Calculated properties

r2SCANh predicts that weberite-type La3TaO7 (Cmcm) has a formation energy per atom of -3.67 eV/atom.

RPBE predicts that NiWSi (Pnma) has a RPBE ΔE$_{ads}$(*H) of -0.59 eV.

r²SCAN gives La3SmInBiAs3 (P4/nmm) a volume per atom of 30.1 Å^3/atom.

HSE predicts that WZn$_3$N$_4$ (Pnma) has a magnetic moment per atom of 0.00 μB per atom.

r2SCAN+U predicts that Cr$_4$Al$_3$MnO$_{12}$ (P$\bar{1}$) has a modulus of rigidity of 113 GPa and a modulus of elasticity of 293 GPa.

r²SCAN predicts that HfSr$_4$O$_6$ (R$\bar{3}$c) has a compression modulus of 97 GPa.

r2SCAN+rVV10 predicts that Au$_2$PdRb$_2$ (Cmce) has a volumetric mass density of 8.11 g/cc, an energy above the convex hull of competing phases of -25 meV/atom, a cohesive energy of 2.98 eV/atom and a density of states at the Fermi level of 0.23 per eV per atom.

HSE predicts that AgPbZn$_2$As$_3$O$_{12}$ (C2/c) has a calculated band gap E$_g$ of 1.16 eV.

r²SCAN gives a SnCd$_2$GeP$_4$(100) slab (I$\bar{4}$) an E$_{surf}$ of 0.80 J/m².

r²SCAN gives CuAg$_2$AsS$_4$ (I$\bar{4}$) a volume per atom of 21.0 Å^3/atom.

r²SCAN gives an AlScLa$_2$O$_6$(112) slab (P2$_1$/c) an E$_{surf}$ of 1.26 J/m².

GGA-PBEsol predicts that PdTlO$_2$ (Imma) has a volumetric mass density of 10.04 g/cc, an energy above the convex hull of competing phases of 32 meV/atom and a density of states at the Fermi level of 0.28 per eV per atom.

HSE predicts that Ba$_4$Sb$_2$O (I4mm) has a calculated lowest direct bandgap of 1.20 eV.

r²SCAN predicts that YLi$_2$SiN$_3$ (C2/m) has a volumetric mass density of 3.39 g/cc and a cohesive energy of 4.95 eV/atom.

r2SCANh gives Al$_2$Fe$_4$WTi (P4/mmm) a calculated band gap E$_g$ of 0.72 eV.

r2SCAN+rVV10 gives a TiPbBa$_2$O$_6$(211) slab (Fm$\bar{3}$m) an ionization energy of 5.37 eV.